compound  symmetry  method  result
InAu2La  P6_3/mmc  r²SCAN  G 27.7 GPa; Young's modulus E 75.2 GPa; negative ratio of transverse to axial strain 0.36; mass density 11.3 g/cm³; inverse volume compressibility 86.6 GPa; elastic anisotropy index Aᵁ 0.01
Ni3La3Ge  C2/m  r²SCAN  EFG Vzz (Ge) 6.60 ×10²¹ V/m²; Ge quadrupolar asymmetry parameter ηQ 0.01; unsigned quadrupole coupling constant (QCC) of Ge 31.3 MHz; highest Ge NQR frequency 5.21 MHz
ZrPtZnIn  F-43m  r²SCAN  lightness in the CIE L*a*b* color space 74; a* -1; CIE 1976 b* coordinate -1; CIELAB chroma 2
Co5RuGa6  Cmmm  r²SCAN  maximum integrated spin magnetization within an atomic sphere 0.88 μB
In4Pt5Pd4  I4/m  r²SCAN  atomic volume 16.5 A^3/atom
Ba2Ir2As2N  P-1  r²SCAN  lightness in the CIE L*a*b* color space 67; a* 1; CIE 1976 b* coordinate 1; CIELAB chroma 1
AmFe2LaO6  Pmn2_1  r²SCAN+U  saturation magnetisation μ_0M_s 0.58 T
Zn5NiSc6  Cmmm  r²SCAN  small-sphere absorption in water over the 400–700 nm range 18 μm²/μm³; small-sphere absorption in water over the 700–1350 nm range 9.2 μm²/μm³
NiTiZr2  P4mm  r²SCAN  plasma energy ħω_p 3.40 eV; root-mean-square Fermi velocity 2.73 ×10⁵ m/s; figure of merit ρ0λ 12.4 ×10⁻¹⁶ Ω m²; ωp,min 2.93 eV; highest plasma frequency ωp in any direction 3.62 eV; ρλ along the most favorable axis 11.2 ×10⁻¹⁶ Ω m²
Sn2Al4NiCa2  I4/mmm  r²SCAN  density of states at the Fermi level 0.34 per eV per atom
Sn2Ni2TaY  Pmn2_1  r²SCAN  electron effective mass along [001] 0.41 m₀; electron effective mass along a 0.69 m₀; electron mass parallel to the b-axis 1.2 m₀
In3Pt2NiSc3  P-62m  r²SCAN  EFG Vzz (Sc) 2.47 ×10²¹ V/m²; Sc quadrupolar asymmetry parameter ηQ 0.18; unsigned quadrupole coupling constant (QCC) of Sc 13.1 MHz; highest Sc NQR frequency 2.81 MHz; EFG Vzz (Ni) 3.36 ×10²¹ V/m²; Ni quadrupolar asymmetry parameter ηQ 0.00
GaRh5Ta2  Pbam  r²SCAN  EFG Vzz (Ta) -5.33 ×10²¹ V/m²; Ta quadrupolar asymmetry parameter ηQ 0.35; unsigned quadrupole coupling constant (QCC) of Ta 409 MHz; highest Ta NQR frequency 86.5 MHz; EFG Vzz (Ga) 4.30 ×10²¹ V/m²; Ga quadrupolar asymmetry parameter ηQ 0.21
RhNiF6  R-3  r²SCAN+U  Pugh's ratio B/G 1.33; P-wave velocity VP 4.34 km/s; transverse sound velocity 2.66 km/s; mean sound speed 2.93 km/s; θD 383 K; minimum lattice thermal conductivity κ_min 1.0 W/m-K
Y4Zn2GaAl  R-3m  r²SCAN  Y 4d partial density of states at the Fermi level per eV per Y atom 0.93; Zn 3d partial density of states at the Fermi level per eV per Zn atom 0.013; Ga 4s partial density of states at the Fermi level per eV per Ga atom 0.024; Ga 4p partial density of states at the Fermi level per eV per Ga atom 0.081; Al 3p partial density of states at the Fermi level per eV per Al atom 0.077
LaYAgIn  F-43m  r²SCAN  n(La 5d) per atom summed over filled states 2.3; occupied La 5d band centre relative to EF -2.00 eV; n(La 4f) per atom summed over filled states 0.1; occupied La 4f band centre relative to EF -1.29 eV; n(Y 4d) per atom summed over filled states 1.8; occupied Y 4d band centre relative to EF -1.84 eV
PdIr3La2Ge4  P-4m2  r²SCAN  energy width ΔE of the hyperbolic window 0.00 eV; absorptive part ε2 of the interband dielectric function averaged from 800 to 2500 nm 40
ZnRb2P2Se6  P-1  HSE  computed band-gap energy 2.83 eV
AuNiZr  I4mm  r²SCAN  EFG Vzz (Zr) 0.63 ×10²¹ V/m²; Zr quadrupolar asymmetry parameter ηQ 0.00; unsigned quadrupole coupling constant (QCC) of Zr 2.67 MHz; highest Zr NQR frequency 0.802 MHz; EFG Vzz (Ni) -3.13 ×10²¹ V/m²; Ni quadrupolar asymmetry parameter ηQ 0.00
InNi6La12  Im-3  r²SCAN  average Bader volume per La atom 28.7 Å^3; average Bader volume per Ni atom 23.0 Å^3; average Bader volume per In atom 45.7 Å^3
ZnNi5Sb  P4/mmm  r²SCAN  B0 163 GPa
CaBePF  P4/nmm  r²SCAN  density-of-states mass of conduction electrons 0.75 m₀; electron effective density of states (Nc) at 300 K 1.6e+19 cm^-3; spacing of the two lowest CBs 0.39 eV; effective mass of a hole (m*h) 0.51 m₀; DOS effective mass m*_DOS (holes) 3.6 m₀; effective density of states in the valence band at 300 K 1.7e+20 cm^-3
BiAcLiH  P3m1  r²SCAN shifted to the HSE06 gap  long-wavelength index of refraction 3.24; high-frequency relative permittivity 10.5; real part of the complex refractive index at 589 nm 4.03; long-wavelength refractive-index anisotropy 0.115; birefringence Δn at 589 nm 0.139; threshold energy for direct absorption of 1 per micrometer 2.26 eV
CaAg4Zn8  I4/mmm  r²SCAN  single-crystal elastic constant C11 143 GPa; single-crystal elastic constant C12 51.4 GPa; single-crystal elastic constant C13 58.9 GPa; single-crystal elastic constant C33 124 GPa; single-crystal elastic constant C44 19.3 GPa; single-crystal elastic constant C66 11.9 GPa